Simulation summary

| compound | case | functional | remark | result |
|---|---|---|---|---|
| clean W(110) surface | reaction [C5HF6O2]* + Mo(CO)6 → [C5HF6O2]Mo(CO)5* + CO at a full inhibitor layer of hexafluoroacetylacetone (enol) (bound by Hhfac → C5HO2F6* + ½ H2; 2.0 per nm²), 1.48 nm² supercell, gas pressure 10 Pa | transition-state theory on optB88-vdW//r2SCAN+rVV10 | not checked against measurements; from a constrained structure, not a true saddle; other bonds change too; the top may be a constrained point on the way into the layer; with estimated vibrations | log10 of the site-normalized net reaction rate in s⁻¹ at 150 °C, with competing channels neglected -6.3; log10 of the site-normalized net reaction rate in s⁻¹ at 250 °C, with competing channels neglected -5.5; log10 of the site-normalized net reaction rate in s⁻¹ at 350 °C, with competing channels neglected -4.9 |
| clean (100) surface of TiN | reaction [C2H3O2]* + Hf(NMe2)4 → NMe2* + [C2H3O2]Hf(NMe2)3* (Hf(NMe2)4 = tetrakis(dimethylamido)hafnium) at a full inhibitor layer of acetic acid (bound by AcOH → C2H3O2* + ½ H2; 5.6 per nm²), 1.78 nm² supercell, gas pressure 10 Pa | transition-state theory on optB88-vdW//r2SCAN+rVV10 | not checked against measurements; from a constrained structure, not a true saddle; its electronic state is in doubt; the final products' energy is unknown; with estimated vibrations | log10 of the site-normalized net reaction rate in s⁻¹ at 150 °C, with competing channels neglected -39.1; log10 of the site-normalized net reaction rate in s⁻¹ at 250 °C, with competing channels neglected -33.1; log10 of the site-normalized net reaction rate in s⁻¹ at 350 °C, with competing channels neglected -29.0 |
| amorphous Si₃N₄ with surface densities of 4.3 NH₂ and 4.3 NH per nm² | reaction [C2H3O2]* + Hf(MeCp)2Me2 → Me* + [C2H3O2]Hf(MeCp)2Me (Hf(MeCp)2Me2 = dimethylbis(methylcyclopentadienyl)hafnium) at a full inhibitor layer of acetic acid (bound by AcOH + NH2* → C2H3O2* + NH3; 4.3 per nm²), 1.16 nm² supercell, gas pressure 10 Pa | transition-state theory on ωB97M-V//r2SCAN+rVV10 | not checked against measurements; an unconfirmed saddle; its edge-sharing tetrahedra may be unusually reactive; one patch of a glass that a learned potential made; the slab has a lower form; with estimated vibrations | log10 of the site-normalized net reaction rate in s⁻¹ at 150 °C, with competing channels neglected -20.2; log10 of the site-normalized net reaction rate in s⁻¹ at 250 °C, with competing channels neglected -17.0; log10 of the site-normalized net reaction rate in s⁻¹ at 350 °C, with competing channels neglected -14.8 |
| amorphous SiO₂ dried to 1.4 free OH per nm², with strained Si atoms exposed | reaction AsH3 → AsH2* + H* (with the H going to the surface's O, opening one of the surface's Si-O bonds), 1.45 nm² supercell, gas pressure 10 Pa | transition-state theory on rev-vdW-DF2//r2SCAN+rVV10 | this method missed its lab check on sticking probabilities; one patch of a glass that a learned potential made; the slab has a lower form | log10 of the site-normalized net reaction rate in s⁻¹ at 150 °C, with competing channels neglected -6.8; log10 of the site-normalized net reaction rate in s⁻¹ at 250 °C, with competing channels neglected -5.3; log10 of the site-normalized net reaction rate in s⁻¹ at 350 °C, with competing channels neglected -4.2; log10 of the site-normalized net reaction rate in s⁻¹ at 450 °C, with competing channels neglected -4.0 |